| Compound | System | Method | Remark | Ionic polarisation (point-charge model, formal valences) [μC/cm2] |
|---|---|---|---|---|
| periodic (111) heterostructure of alternating BaTiO3 and BaSnO3 perovskite layers | 3 cation planes alternating with 1, at zero stress, C2 space group, pseudo-cubic axes ordered a ≤ b ≤ c | GGA-PBEsol | not checked against measurements; functionals disagree on whether it's polar; the cell is polar, so this may be a frozen ferroelectric's response | 9.8 |
| BaZrO3 perovskite with 2 Nd on Ba sites and 1 barium vacancy per 8 f.u. | lowest-energy configuration found, zero stress, Pmm2, pseudocubic axes a ≤ b ≤ c | GGA-PBEsol | not checked against measurements; the cell is polar, so this may be a frozen ferroelectric's response; includes local shifts around the defects | 16.4 |
| perovskite-type BaTiO3 in which lanthanum replaces 1 of the barium atoms and scandium replaces 1 of the titanium atoms in 8 formula units | one stress-free SQS supercell, R3m symmetry, a_pc ≤ b_pc ≤ c_pc | GGA-PBEsol | not checked against measurements; the cell is polar, so this may be a frozen ferroelectric's response; includes local shifts around the defects | 21.4 |
| perovskite-type BaTiO3 in which yttrium replaces 2 of the barium atoms and aluminum replaces 2 of the titanium atoms in 8 formula units | monoclinic Cm, one special quasirandom structure, stress-free, pseudocubic axes a ≤ b ≤ c | DFT-LDA | not checked against measurements; the cell is polar, so this may be a frozen ferroelectric's response; includes local shifts around the defects | 23.1 |
| perovskite BaTiO3 with 1 Ga substituting for Ti and 1 H interstitial per 8 formula units | lowest-energy configuration found, zero stress, space group P1, pseudocubic axes with a ≤ b ≤ c | GGA-PBEsol | not checked against measurements; the cell is polar, so this may be a frozen ferroelectric's response; includes local shifts around the defects | 17.8 |
| perovskite-type CaTiO3 in which bismuth replaces 2 of the calcium atoms and scandium replaces 2 of the titanium atoms in 8 formula units | one SQS supercell relaxed to zero stress, P1 symmetry, pseudocubic a ≤ b ≤ c | r²SCAN+rVV10 | not checked against measurements; the perovskite cell's tilts and polarity may come from its cation order; the cell is polar, so this may be a frozen ferroelectric's response; includes local shifts around the defects | 17.0 |
| perovskite-type CaTiO3 in which bismuth replaces 1 of the calcium atoms and scandium replaces 1 of the titanium atoms in 8 formula units | one SQS supercell relaxed to zero stress, P1 symmetry, pseudocubic a ≤ b ≤ c | r²SCAN+rVV10 | not checked against measurements; the perovskite cell's tilts and polarity may come from its cation order; functionals disagree on how polar it is; the cell is polar, so this may be a frozen ferroelectric's response; includes local shifts around the defects | 13.0 |
| RP-type layered perovskite Ba4Ti3O10 | (001) film strained biaxially by 0%, polar Fmm2 phase, ideal RP cell axes, a ≤ b | GGA-PBEsol | not checked against measurements; the cell is polar, so this may be a frozen ferroelectric's response | 15.0 |
| perovskite SrZrO3 with 1 Y substituting for Zr and 1 H interstitial per 8 formula units | lowest-energy configuration found, zero stress, space group P1, pseudocubic axes with a ≤ b ≤ c | DFT-LDA | not checked against measurements; the cell is polar, so this may be a frozen ferroelectric's response; includes local shifts around the defects | 2.4 |
| 8-formula-unit perovskite SrHfO3 cell containing 1 Bi and 1 Li in place of Sr atoms | lowest-energy configuration found, zero stress, space group Pm, pseudocubic axes with a ≤ b ≤ c | GGA-PBEsol | not checked against measurements; the cell is polar, so this may be a frozen ferroelectric's response; includes local shifts around the defects | 15.2 |
| BaO:Mg (rock salt, 1 Mg_Ba in 16 f.u.) | stress-free R3m crystal, a ≤ b ≤ c along the pseudocubic cell edges | r²SCAN+rVV10 | not checked against measurements; the cell is polar, so this may be a frozen ferroelectric's response; includes local shifts around the defects | 11.4 |
| (La, Sb) co-doped rutile TiO2 with 1 La and 1 Sb on Ti sites in 16 formula units | most stable of the configurations tested, unstressed P1 structure, axes as in ideal rutile with a ≤ b | GGA-PBEsol | not checked against measurements; the rutile cell is partly reconstructed; the rutile cell can't hold a distortion that may lower it; the cell is polar, so this may be a frozen ferroelectric's response; undoped rutile TiO2 comes out much too soft; includes local shifts around the defects | 15.6 |